Simulation summary

## AlReGe (space group P4/nmm)
evGW0 results
calculated VBM–CBM gap: 0.47 eV

## In3PdNa3O8 (space group R-3m)
HSE06 results
calculated VBM–CBM gap: 3.30 eV

## CaBe2Ge2-type Ni2ThP2
r²SCAN results
calculated VBM–CBM gap: 0.00 eV

## Ca4Ge3O10 (space group Cmce)
r2SCANh results
calculated VBM–CBM gap: 5.40 eV

## Mg2TeO5 (space group Cmcm)
DD-RSH-CAM with spin-orbit coupling results
calculated VBM–CBM gap: 6.39 eV

## YInS3 (space group P21/m)
r2SCANh results
calculated VBM–CBM gap: 3.04 eV

## Ga3CuIr4 (space group I4/mmm)
r²SCAN results
calculated VBM–CBM gap: 0.00 eV

## SnTi2CaO6 (space group Amm2)
HSE06 results
calculated VBM–CBM gap: 2.87 eV

## full-Heusler CrRu2Ge
HSE06 results
calculated VBM–CBM gap: 0.35 eV

## AlCd2AgTe4 (space group I-42m)
DD-r2SCANH with spin-orbit coupling results
calculated VBM–CBM gap: 1.90 eV

## Ca2TeO5 (space group C2/c)
r²SCAN results
calculated VBM–CBM gap: 3.12 eV

## ZnHg2S3 (space group Cmc2_1)
HSE06 results
calculated VBM–CBM gap: 1.26 eV